First-principles data

We ran HISS on Pd4Gd2Si3Ge in Amm2 and found that its calculated VBM–CBM gap is 0.00 eV. We ran N12 on TlCs4Cl5(110) in I4 (22.7 Å thick film) and found that its electron affinity (EA) is 1.14 eV. We ran N12 on a neutral Te-on-Sn antisite in Tl2MnSnTe4 in I-42m (32-atom cell, from the pure elements) (remark: not the ground state; doubtful: it includes the strain energy of another functional's geometry) and found that its formation enthalpy is 1.29 eV. When the (001) surface of Ta3WRu2 in Imma (20.1 Å film) is calculated with DFT-r2SCAN, the vacuum work function is 4.77 eV. When a Ni-for-Co substitution (next to 12 Co) in PtCo7 in Fm-3m (1/28 substitution) is calculated with DFT-r2SCAN, the length of lattice vector a is 7.179 angstrom, the average distance from the dopant site to its 12 nearest neighbors is 2.545 angstrom and the change in average atomic volume is -0.066 %. When Cl substituting for N in Ti3InN in Pm-3m (11.1% Cl) is calculated with DFT-PBEsol, the length of lattice vector a is 4.184 angstrom, the average distance from the dopant site to its 6 nearest neighbors is 2.283 angstrom and the change in average atomic volume is 2.609 %. When a Cl-for-Se substitution (site 6 of 7) in Pt2Ti2SSe7 in P3m1 (1/21 substitution) is calculated with r²SCAN+D3(BJ), the ΔE_sub is -0.94 eV. We ran DFT (LDA) on Dy2CuGa in P4/mmm (remark: not the ground state) and found that its net spin moment is 2.34 μB per atom.